First-principles data

compound  symmetry  system  method  remark  result
NbAl3  I4/mmm  Mn solute, chemical-potential range limited by precipitation of the pure elements or by vacancies forming spontaneously, without other compounds as competing phases  PBEsol on r2SCAN geometries  the same calculation in r2SCAN missed its lab check  equilibrium Ea for Al-vacancy-assisted diffusion from the ground-state site, Nb-rich 3.03 eV; activation energy for Al-vacancy-mediated diffusion at equilibrium under Al-rich conditions, referenced to the most stable site 5.18 eV
AuAl2  Fm-3m  Zr solute, chemical-potential range limited by precipitation of the pure elements or by vacancies forming spontaneously, without other compounds as competing phases  RPBE on r2SCAN geometries  the same calculation in r2SCAN missed its lab check  equilibrium Ea for Al-vacancy-assisted diffusion from the ground-state site, Au-rich 1.41 eV; activation energy for Al-vacancy-mediated diffusion at equilibrium under Al-rich conditions, referenced to the most stable site 2.04 eV